Computed values

amorphous SiO₂ surface model (OH coverage = 4.1 nm⁻²), band of the bend of OH bonded to Si (mixed with the motion of the slab's own bonds; the lower in wavenumber of 2 such; one mode per cell) at the reacting site before the step O-H* + O-MoCl4* → (O)2MoCl3* + HCl (earlier: MoCl5 binds at O-H and loses Cl as HCl), 1.5 nm² cell
functional: r2SCAN+rVV10
remark: not checked against measurements; one small patch, and a learned potential made the glass; less sure, as it couples to atoms that were held
infrared intensity (per cell, field normal to the surface): 1.1 km/mol

otherwise hydrogen-terminated Si(110) surface, band of the bend of SiH bonded to three Si (4 modes per cell) at the reacting site after the step Cl* + H* → HCl(g) (at two bonded surface atoms (Ge-Cl and Ge-H)), 1.3 nm² cell
functional: r2SCAN+rVV10
remark: not checked against measurements; this method's intensities are noisy on Si and Ge, and weak ones by twofold or more; the product may have lower forms
infrared intensity (per cell, field normal to the surface): 1.7 km/mol

hydroxylated wurtzite ZnO(10-10), with 3.0 terminal OH, 3.0 bridging OH and 3.0 H2O per nm², band of the rock of OH2 bonded to Zn (mixed with the wag of OH2 bonded to Zn; bend of OH bonded to three Zn; 4 modes per cell), 1.3 nm² cell
functional: rev-vdW-DF2
remark: not checked against measurements
infrared intensity (per cell, field normal to the surface): 24 km/mol

α-Al₂O₃(0001) (hydroxylated, bridging OH: 15.3 nm⁻²), band of the O-C stretch of CH3 bonded to O (mixed with the bend of OH bonded to two Al and Hf; one mode per cell) at the reacting site after the step O-H* + Hf(MeCp)2Me(OMe) → O-Hf(MeCp)2(OMe)* + CH4, 1.4 nm² cell
functional: GGA-PBEsol
remark: not checked against measurements; the product may have lower forms; rough, from few k-points
infrared intensity (per cell, summed over both in-plane directions): 56 km/mol

Ge(100)-(2×1):H,OH (one of each per dimer, OH at the same end of every dimer in a row), band of the symmetric C-H stretch of CH3 bonded to N (6 modes per cell) at the reacting site after the step O-H* + Hf(NMe2)4 → O-Hf(NMe2)3* + HNMe2, 1.3 nm² cell
functional: GGA-PBEsol
remark: not checked against measurements; the product may have lower forms
infrared intensity (per cell, field normal to the surface): 160 km/mol

clean Si0.5Ge0.5(001)-2×1, band of the bend of SiH bonded to Ge and two Si (2 modes per cell) at the reacting site after the step AsH3(g) → AsH2* + H* (at the two atoms of one dimer (bare Si and bare Si)), 2.5 nm² cell
functional: rev-vdW-DF2
remark: not checked against measurements; the product may have lower forms
infrared intensity (per cell, field normal to the surface): 0.1 km/mol

bare Ru(0001), band of the wag of NH2 bonded to two Ru (one mode per cell) at the reacting site after the step NH3 → NH2* + H* (NH3 dissociates at a bond to H), 1.0 nm² cell
functional: rev-vdW-DF2
remark: not checked against measurements; the product may have lower forms
infrared intensity (per cell, field normal to the surface): 0.1 km/mol

hydroxylated (-111)-oriented monoclinic HfO₂ surface with 2.3 × 10¹⁴ terminal and 2.3 × 10¹⁴ bridging OH per cm², band of the bend of OH bonded to two Hf (the lower in wavenumber of 2 such; 3 modes per cell) at the reacting site before the step O-H* + HfI4 → O-HfI3* + HI, 1.3 nm² cell
functional: GGA-PBEsol
remark: not checked against measurements; rough, from few k-points
infrared intensity (per cell, summed over both in-plane directions): 470 km/mol

β-Si₃N₄(0001) with NH₂ and NH coverages of 6.0 and 6.0 nm⁻², band of the symmetric N-H stretch of hydrogen-bonded NH2 bonded to Si (the lower in wavenumber of 2 such; 2 modes per cell) at the reacting site after the step N-MoF5* + N2H4 → N-MoF4(NHNH2)* + HF (earlier: MoF6 binds at N-H and loses F as HF; one surface proton had also moved), 1.5 nm² cell
functional: GGA-PBEsol
remark: not checked against measurements; the product may have lower forms; rough, from few k-points
infrared intensity (per cell, summed over both in-plane directions): 370 km/mol

bare AlN(10-10), band of the antisymmetric C-H stretch of CH3 bonded to N (4 modes per cell) at the reacting site after the step SiMe3(NMe2) → SiMe3* + NMe2*, 0.9 nm² cell
functional: GGA-PBEsol
remark: not checked against measurements; the product may have lower forms
infrared intensity (per cell, field normal to the surface): 74 km/mol

GaN(0001), with OH on three in four of the top Ga atoms and H2O on the rest, band of the wag of OH2 bonded to Ga (mixed with the bend of OH bonded to Ga; the lower in wavenumber of 2 such; one mode per cell), 1.0 nm² cell
functional: GGA-PBEsol
remark: not checked against measurements; the slab has an unscreened polarization field
infrared intensity (per cell, field normal to the surface): 42 km/mol